Simulation summary

crystal, symmetry, system, method, remark, result
cubic titanium(III) nitride, "Fm-3m, #225", "(110)[1-10] shear with a fixed superimposed hydrostatic pressure of 4 GPa, other stresses relaxed to their hydrostatic values, stress and strain in excess of the hydrostatic preload", DFT (r2SCAN), past the first instability in r2SCAN, Cauchy shear stress at 14% shear strain 29.9 GPa; Cauchy shear stress at 17.5% shear strain 32.6 GPa; Cauchy shear stress at 21% shear strain 33.4 GPa; Cauchy shear stress at 24.5% shear strain 32.8 GPa; Cauchy shear stress at 28% shear strain 31.4 GPa
"Ni single atom on free-standing 1L 1H-MoS2 with an opposite-face S divacancy at minimum separation, at 4% biaxial tensile strain", -, -, r2SCAN+rVV10, not checked against measurements; assumes that the spin changes freely; leaving the opening costs more, "ΔE‡ for passage through the sheet, relative to the landing site 0.35 eV"
β-Ga2O3, C2/m, "vacancy of Ga next to a vacancy of O, charge 0, spin 1/2, on the Ga site with 4 O at a mean 1.84 Å and the O site with 3 Ga at a mean 1.91 Å, about Cs symmetry, nucleus: O with 2 Ga at 1.96 to 1.98 Å, with the most spin", DD-PBE0 on HSE06 geometries, -, ¹⁷O hyperfine coupling (Axx + Ayy + Azz)/3 -49.4 MHz; ¹⁷O anisotropic hfi parameter (A∥ − a)/2 -136 MHz; ¹⁷O NQCC -14.7 MHz; ∫(ρ↑ − ρ↓) dV over the atom's Voronoi cell 0.937 electrons
organosilica glass (SiCOH) with Si:CH3 = 3:2 (model composition Si27C18O45H54), -, "reaction Si-O + H2 → Si-H + H-O of one molecule with one Si-O bond, for a single site chosen for its low-energy product, bond length 1.63 Å, the Si under attack bound to 3 O and 1 C and the departing O to 2 Si at 140° to that bond", PBE0-D3(BJ) on r2SCAN+rVV10 geometries, not checked against measurements; the glass is a bond-switching model, ΔE(free molecule + empty glass → pre-reaction complex) -0.12 eV